{"formula": "WReO6", "sg": "P4/mmm", "case": "(001)-plane biaxial strain: -1.2%", "xc": "SevenNet-0 (machine-learned potential)", "average volume per atom [Å³ per atom]": 13.7}
{"formula": "Ga3AlP4", "sg": "Amm2", "xc": "PBE", "electron band mass [m0]": 0.26}
{"formula": "NaLiS2", "sg": "P6_3/mmc", "case": "+2.25% (0001) biaxial strain, out-of-plane dimension fixed", "xc": "SevenNet-l3i5+D3(BJ) (machine-learned potential)", "strain energy per atom [meV/atom]": 5.192, "avg. in-plane stress (+ = tension) [GPa]": 1.907}
{"formula": "Pt5Co4Pd", "sg": "P4/m", "case": "in the unit cell of Fe5Co4Pd", "xc": "PBEsol", "calculated band gap [eV]": 0.00}